{"compound": "Ni2CuIn4", "space_group": "I4/mmm", "method": "DFT-HSE06", "theoretical band-gap energy [eV]": 0.00}